Task: estimate the r2SCAN+rVV10 result for the (100) surface of TlFeS2 in C2/m (5.0 Å film) (remark: doubtful).
Answer: surface energy 0.2 J/m2

Task: estimate the EAM (force field) result for a (100)-oriented Co₇Cu surface in #44 (thickness t = 6.1 Å).
Answer: surface energy 2.2 J/m2